{"formula": "KNiCoF₆ (potassium nickel cobalt fluoride)", "sg": "C2", "xc": "r2SCAN+U", "net moment [μB/atom]": 0.00}
{"formula": "Rb₂PaSnSe₄ (rubidium protactinium tin selenide)", "sg": "P2/m", "xc": "r2SCAN+rVV10", "net moment [μB/atom]": 0.00}
{"formula": "Ba3PS", "sg": "P21/m", "xc": "r2SCAN+rVV10", "net moment [μB/atom]": 0.00}
{"formula": "CdGeIrO₆", "sg": "P3̄1c", "xc": "r2SCAN", "net moment [μB/atom]": 0.00}